Crystal  Space group  Case  Theory  Result
tetragonal YTi₁₇Ir₁₈  P4/mmm  -  r2SCAN  volume 15 Å³ per atom
monoclinic Y₂(CN₂)₃  C2/m  hydrogen interstitial defect (Hᵢ)  r2SCAN, against HSE06's band edges  donor ionization energy 1.21 eV; depth of the defect's deepest level from the nearer band edge 1.21 eV; acceptor CTL w.r.t. VBM 2.35 eV; E_f(H_i⁺, EF = E_VBM) -0.64 eV
C4S6  P21/c  -  r2SCAN+rVV10  B0 14 GPa
hexagonal Si₃AsN₃  P6₃mc  -  HSE06  calculated minimum direct energy gap 3.59 eV; calculated SOC-corrected band gap 2.92 eV; crystallographic density Dx 3.58 g/cm3; decomposition energy ΔEd (compound minus competing phases) 283 meV per atom
rhombohedral Li₂Ni₂Ga₂Ge  R3m  -  r2SCAN  crystallographic density Dx 6.43 g/cm3; cohesive energy Ec 3.49 eV/atom; DOS at EF 0.273 per eV per atom
monoclinic MoAlSi (100) surface  C2  -  r2SCAN  surface energy γ 2.3 J m-2
orthorhombic Zn₃BeTe₄  Pmn2₁  -  DD-r2SCANH with spin-orbit coupling  excess of the smallest direct bandgap over the fundamental bandgap at the DD-r2SCANH level 0.00 eV
tetragonal BaNdON  P4/nmm  -  r2SCAN  ΔEf -2.0 eV/atom
hexagonal Th₇Sb₆F₁₀  P-6  -  r2SCAN  net magnetization 0.0 μB per atom
tetragonal Ta₅Re₂Pt₂  I4/mmm  -  r2SCAN  calculated band gap 0.0 eV
triclinic Ni₁₇Rh₂O₂₀  P-1  -  r2SCAN+U  ΔEf -1.2 eV/atom
Rb4NaVWO4F8  Cm  -  HSE06  calculated minimum direct energy gap 4.68 eV; calculated SOC-corrected band gap 4.60 eV